Computed values

According to rev-vdW-DF2, the reaction CH3C(O)2CHC(CH3)O* + O* → CH3C(O)2CHC(CH2)O* + OH* on the Ir(100) surface (remark: this method missed its lab check) has an activation barrier from the separately adsorbed reactants of 0.89 eV.
According to RPBE//rev-vdW-DF2, cyclo[CCHCH(O)CHCH](ads) + O(ads) → cyclo[CCCHCH(O)CH](ads) + OH(ads) on Rh(100) has an activation barrier from the separately adsorbed reactants of 1.21 eV.